At the HSE06 level, a germanium-for-silicon substitution adjacent to a vanadium-for-silicon substitution in 4H-silicon carbide shows a binding energy E_b (positive if bound) for Ge_Si^{0} + V_Si^{+} -> (Ge_Si-V_Si)^{+} of 0.02 eV, a binding energy E_b (positive if bound) for Ge_Si^{0} + V_Si^{0} -> (Ge_Si-V_Si)^{0} of 0.01 eV and a binding energy E_b (positive if bound) for Ge_Si^{0} + V_Si^{-} -> (Ge_Si-V_Si)^{-} of -0.03 eV.